Calculated properties

| Formula | Space group | Case | Functional | Remark | Result |
|---|---|---|---|---|---|
| VTaC2 | P4/mmm, No. 123 | - | WC | - | near-Fermi-level density of states (DOS, window half-width ≈ 0.2 eV) 0.494 states/eV per atom; mean Fermi speed 5.274 10⁵ m/s |
| Sn2PbSeTe2 | P3m1 | (11-20) surface, 8.8 Å film | rSCAN | doubtful: it includes the strain energy of another functional's geometry | E_surf 0.23 J m⁻² |